First-principles data

Sc2NiRhIn4 in Amm2 by DFT (r2SCAN) -> number of 5s electrons per indium atom in filled states 1.1, centre of gravity of the occupied In 5s states with respect to the Fermi energy -6.16 eV, number of 5p electrons per indium atom in filled states 2.4, centre of gravity of the occupied In 5p states with respect to the Fermi energy -3.08 eV
Li3Sc2NpSe6 in C2/m, no. 12 by DFT (r2SCAN) -> cell volume per atom 22.0 Å³/atom
MgHf12In3 in P4/mmm, no. 123 by DFT (r2SCAN) -> energy width ΔE of the hyperbolic window 0.00 eV, mean ε2 over 800–2500 nm (interband only, no Drude term) 50
CaMg2At6 in C2/m, no. 12 by r2SCAN+rVV10 -> average Bader volume per Ca atom 14.7 Å³, average Bader volume per Mg atom 7.1 Å³, average Bader volume per At atom 54.2 Å³